First-principles data

1. intermediate of the gas-phase ligand exchange AlF3 + Al(N(CH3)2)3 → Al(N(CH3)2)F2 + Al(N(CH3)2)2F, total spin 0, having both the existing and the new bonds: PW6B95-D3(BJ)//ωB97X-D3(BJ) (remark: not checked against measurements) ΔH(298 K) relative to separated reactants -238.2 kJ mol⁻¹
2. adsorbate-free Ir (111) facet, O atom (in C3NiO3; bonded to C; O-C 1.14 Å) of the adsorbed product of the step Ni(CO)4 → Ni(CO)3* + CO*, adsorbate coverage of 0.98 per nm²: PBEsol ΔSCF on r2SCAN+rVV10 geometries (remark: its lab check passed, but had no case like this; the product may have lower forms; a charge-transfer final state, so the main line may lie higher) O 1s binding energy (referenced to the Fermi level, calibrated to one measured line) 532.54 eV
3. HfZrO4 [Pc], F on O's site next to Ti on Hf's site, polar orthorhombic phase, Hf and Zr in alternate (001) planes, charge -1, spin 1, on the O site with 2 Hf and 1 Zr at a mean 2.11 Å, about C1 symmetry, nucleus: O with 2 Zr at 2.11 to 2.18 Å, 1 Ti at 2.16 Å and 1 Hf at 2.17 Å, 2.16 Å from the atom with the most spin: r2SCAN on HSE06 geometries ¹⁷O quadrupole coupling constant -1.15 MHz, spin density integrated over the atom's Voronoi cell 0.030 electrons
4. amorphous Ga-Zn oxide (Ga:Zn = 5:1), Ga atom (bonded to 4 O; 3.84 Å from the defect) at an O vacancy with one H 2.9 Å away (charge -1; as H on metal; the missing O was bonded to 3 Ga; the metals nearest to the vacant site are Ga at 1.5 Å, Ga at 1.6 Å, Ga at 2.1 Å, Ga at 3.1 Å and Ga at 3.5 Å): r²SCAN (remark: not checked against measurements; a learned potential made the glass; metals trap two of the electrons; without the cell's charged background, about 0.2 eV higher per unit of positive charge; with the core hole its sign may differ) initial-state Ga 1s core-level binding energy shift relative to the Ga average in the defect-free film -0.29 eV, change in the atom's initial-state Ga 1s binding energy on introducing the defect -0.42 eV